Computed values

compound	symmetry	case	method	remark	result
α-quartz GeO2	-	(V_O–H_i) defect complex, charge 0, spin 1/2, about C1 symmetry, nucleus: O with 2 Ge at 1.74 to 1.79 Å, 4.25 Å from the atom with the most spin	r2SCAN on HSE06 geometries	this charge is never the stable one	quadrupole coupling eQVzz/h of ¹⁷O -6.25 MHz; net spin on the atom (in its Voronoi cell) 0.067 electrons
the reaction AlCpCl2* → AlCpCl* + Cl* on Al-terminated θ-CuAl2(001)	-	-	rev-vdW-DF2	this method missed its lab check; the saddle has no imaginary mode on a rigid slab	activation barrier from the adsorbed reactant 0.40 eV; energy of the transition state relative to the gas-phase reactant -1.35 eV
Gd-doped wurtzite GaN with Gd on 16.7% of cation sites	-	(0001) film at +1% biaxial strain, one quasi-random Ga40Gd8N48 cell, lowest unconstrained path found for polarization reversal in 48 formula units	r2SCAN	not checked against measurements	switching barrier 81.5 meV per formula unit
COH adsorbed on Al-terminated RuAl(100)	-	-	rev-vdW-DF2	-	net Bader charge on the adsorbate -1.94 e; work function change on adsorption (one adsorbate per 1.07 nm²) -0.03 eV; highest harmonic wavenumber of the adsorbate 3600 cm-1
monoclinic ZrO2	P21/c	Li on Zr's site, in its lowest form at each charge	DD-r2SCAN	not checked against measurements	transition level above valence band (-1/-3) 2.03 eV; pressure coefficient of the transition level's height above the valence band (-1/-3) 11 meV/GPa; pressure coefficient of the transition level's depth below the conduction band (-1/-3) -9 meV/GPa
a single Ru adatom on W(211)	-	-	PBEsol	-	distance to the nearest W atom (at its lowest site) 2.40 Å; height above the clean surface's outermost atom (at its lowest site) 1.09 Å; Bader charge (at its lowest site) -0.61 e; magnitude of its Hirshfeld spin moment (at its lowest site) 0.00 μB
densified a-SiO2	-	reaction Si-O + H2O → Si-OH + H-O of one molecule with one Si-O bond, at one 1.61 Å bond picked as typical, with the attacked Si bonded to 4 O, and the leaving O to 2 Si at an angle of 143° to the bond	r2SCAN on r2SCAN+rVV10 geometries	not checked against measurements; the glass is a bond-switching model; other bonds change too	energy of the molecule beside the bond before it reacts (relative to the free gas and the empty glass) 0.58 eV
Ta(CH3)3Cl/TaSi2(10-12) (Si-terminated)	-	-	rev-vdW-DF2	some starts fell apart, so it may be short-lived	C-H bond length within the adsorbate 1.15 Å; Ta-Cl bond length within the adsorbate 2.92 Å
gaseous CuBr	-	name: copper monobromide	binary-encounter-Bethe (BEB) theory on Hartree-Fock orbitals with an ωB97M-V threshold	not checked against measurements; its ionization threshold is unsure; Hartree-Fock's electronic state may differ from DFT's	total electron-impact ionization cross section at 10 eV 0.171 Å²; total electron-impact ionization cross section at 12 eV 0.999 Å²; total electron-impact ionization cross section at 15 eV 2.21 Å²; total electron-impact ionization cross section at 20 eV 3.95 Å²; total electron-impact ionization cross section at 30 eV 5.98 Å²; total electron-impact ionization cross section at 50 eV 7.50 Å²
MnP-type NiSi	Pnma	Fe on Ni's site	PBEsol	not checked against measurements	change in formation energy at a hydrostatic volume change of -1.5% -4 meV; change in formation energy at a hydrostatic volume change of +1.5% 4 meV; change in formation energy at -2% biaxial strain in the (001) plane -125 meV; change in formation energy at +2% biaxial strain in the (001) plane 92 meV; change in formation energy at -1% strain under uniaxial stress along [100] 2 meV; change in formation energy at +1% strain under uniaxial stress along [100] -3 meV
*IrCl(CO)3 + *Si → *Ir(CO)3 + *SiCl on Ir(111)	-	-	rev-vdW-DF2	this method puts whole depositions too far uphill	reaction energy (each species adsorbed separately) -0.69 eV
the aqueous cleavage of the Si-O bond of Si(OSiH3)2(NH2)-OSiH3 (a cluster model of silicon oxynitride) by water	-	3 further explicit waters, in pure water, an alternative to the lowest path found, associative path	ωB97M-V/SMD//B3LYP-D4	this method missed its lab check	Gibbs energy barrier at 25 °C (largest rise from the reactants or any minimum reached first) 84.0 kJ/mol